| compound | system | method | remark | ΔE$_{onset}$ (O K-edge XAS, relative to the same atom without the defect) [eV] | change in oxygen K-edge X-ray absorption centroid energy from that of the same atom without the defect [eV] |
|---|---|---|---|---|---|
| amorphous InGaZnO4 of low density (5.53 g/cm³) | O atom (neighbours Ga at 1.81 Å (which has 4 O), Ga at 1.86 Å (3 O), In at 2.14 Å (6 O); 3.06 Å from the defect) at an O vacancy (charge 0; the missing O was bonded to 1 Ga and 2 Zn; nearest metals Ga at 1.4 Å, Zn at 1.8 Å, Ga at 2.9 Å, Zn at 3.1 Å and Ga at 3.8 Å) | LAK with a full core hole on r²SCAN geometries | such values missed their lab check; a learned potential made the glass | -0.24 | 0.03 |